First-principles data

## Zn₂GaV₃O₁₁ (P1̄)
r²SCAN results
elastic stiffness constant C24: -2.8 GPa
elastic stiffness constant C25: -4.6 GPa
elastic stiffness constant C26: -5.1 GPa
elastic stiffness constant C34: -7.4 GPa
elastic stiffness constant C35: 7.9 GPa
elastic stiffness constant C36: 1.4 GPa

## Ti5Ta4Nb (C2/m)
r²SCAN results
elastic stiffness constant C46: 2.0 GPa

## Nd₂W₂O₇(TeO₃)₂ (P1̄)
r²SCAN results
elastic stiffness constant C11: 175 GPa
elastic stiffness constant C12: 54.8 GPa
elastic stiffness constant C13: 48.8 GPa
elastic stiffness constant C22: 131 GPa
elastic stiffness constant C23: 25.9 GPa
elastic stiffness constant C33: 111 GPa

## PtRh₂Te₂ (Ibam)
r²SCAN results
elastic stiffness constant C11: 217 GPa
elastic stiffness constant C12: 106 GPa
elastic stiffness constant C13: 98.9 GPa
elastic stiffness constant C22: 216 GPa
elastic stiffness constant C23: 93.1 GPa
elastic stiffness constant C33: 285 GPa